First-principles data

Task: estimate the rev-vdW-DF2//r2SCAN+rVV10 result for the removal of one surface atom as GeO(g) on Ge(110), with one H on each top Ge atom, after adsorbing 1.5 O per nm² (1.36 nm² cell) (remark: not checked against measurements; an upper bound).
Answer: removal energy at the easiest site found, with any ligands taken from the surface 3.04 eV

Task: estimate the r2SCAN+rVV10 result for the removal of one surface atom as SiH(g) on clean Si0.5Ge0.5(100)-p(2×2) with asymmetric dimers after uptake of 6.5 H/nm² (1.23 nm² cell) (remark: not checked against measurements; an upper bound; one random arrangement of the alloy).
Answer: removal energy at the easiest site found, with any ligands taken from the surface 6.34 eV

Q: What does r2SCAN+rVV10 give for the removal of one surface atom as SnBr4(g) on SnO2(110) (rutile, initially clean) following 1:2 O-to-Br exchange of 2.3 O/nm² (1.29 nm² cell) (remark: not checked against measurements; an upper bound; sensitive to the slab's thickness)?
A: The removal energy at the easiest site found, with any ligands taken from the surface is 8.72 eV.

Task: estimate the RPBE//r2SCAN+rVV10 result for the removal of one surface atom as AsO(g) on O/GaAs(110) with 2.2 O atoms nm⁻² adsorbed on the originally clean surface (1.35 nm² cell) (remark: not checked against measurements; a rebuilt layer, which a real surface needn't reach; an upper bound).
Answer: removal energy at the easiest site found, with any ligands taken from the surface 3.70 eV